SiGeBi₆O₁₄ in C2, monoclinic
functional: DFT-r2SCAN
remark: doubtful: the cell and its end members may not have kept one structure
mixing enthalpy with respect to C2221 GeBi₃O₇ and C2221 SiBi₃O₇: -1.041 meV per atom